CsNaSe3V [Cmcm] by r2SCAN+rVV10 -> average Na binding energy 2.18 eV